{"formula": "monoclinic Au4 Mg1 Zn5", "sg": "C2/m", "xc": "DFT-r2SCAN", "mean Mg Bader volume [Å3]": 5.7, "mean Au Bader volume [Å3]": 22.4, "mean Zn Bader volume [Å3]": 12.9}
{"formula": "Ba3Sr5Mo8O24", "sg": "P222", "xc": "r2SCAN+U", "Mo–O nearest-neighbor distance [Å]": 1.98, "Sr–O nearest-neighbor distance [Å]": 2.67, "Ba–O nearest-neighbor distance [Å]": 2.77}
{"formula": "ThCr2Si2-type BaRu2As2", "sg": "I4/mmm", "xc": "DFT-r2SCAN", "imaginary part of the dielectric constant due to interband transitions at 3 eV": 9.8, "imaginary part of the dielectric constant due to interband transitions at 5 eV": 7.7}
{"formula": "rhombohedral C1 N3 O4 Sc8", "sg": "R-3m", "xc": "DFT-r2SCAN", "luminous transmittance of a 10 nm thick film [%]": 90, "spectral width of the indefinite-permittivity range [eV]": 0.00, "absorptive part ε2 of the interband dielectric function averaged from 800 to 2500 nm": 0.81}
{"formula": "tetragonal Ag1 In2 Li1 Te4", "sg": "I-42m", "xc": "r2SCAN+rVV10 shifted to the HSE06 gap", "RI at 589 nm (polarization ⊥ c)": 3.17, "n (E ∥ c, λ = 589 nm)": 3.23}
{"formula": "trigonal Mn1 O9 Sn2 Sr3", "sg": "P-3m1", "xc": "r2SCAN+U", "Curie-Weiss temperature θCW [K]": -24}
{"formula": "tetragonal Au1 Ba2 In3 Pt4", "sg": "P-4m2", "xc": "DFT-r2SCAN", "In 5s orbital occupancy per atom": 1.4, "DOS-weighted average of E − EF over occupied In 5s states [eV]": -5.77, "In 5p orbital occupancy per atom": 2.2, "DOS-weighted average of E − EF over occupied In 5p states [eV]": -3.08}
{"formula": "tetragonal Ca2 Cu1 Ga3 Ge4", "sg": "P-4m2", "xc": "DFT-r2SCAN", "absorptive part ε2 of the interband dielectric function averaged from 800 to 2500 nm": 20}
{"formula": "monoclinic Pa1 Pu2 S6 Tl2", "sg": "C2/m", "xc": "r2SCAN+rVV10", "E_above_hull [meV per atom]": 63, "E_coh per atom [eV per atom]": 4.99, "mass density [g cm⁻³]": 6.85, "DFT+SOC formation energy [eV per atom]": -1.549}
{"formula": "tetragonal Ag1 La2 Pt4 Zn3", "sg": "P-4m2", "xc": "DFT-r2SCAN", "absorption cross section per unit volume of a small sphere in water from 400 to 700 nm [μm²/μm³]": 19, "absorption cross section per unit volume of a small sphere in water from 700 to 1350 nm [μm²/μm³]": 5.2}
{"formula": "rhombohedral At1 Cs1 F2", "sg": "R-3m", "xc": "DFT-r2SCAN", "mean net atomic charge of Cs from Bader analysis [e]": 0.93, "mean net atomic charge of At from Bader analysis [e]": 0.59, "mean net atomic charge of F from Bader analysis [e]": -0.76}
{"formula": "monoclinic Br6 K5 Rb1", "sg": "C2/m", "xc": "r2SCAN+rVV10", "C46 [GPa]": 7.1}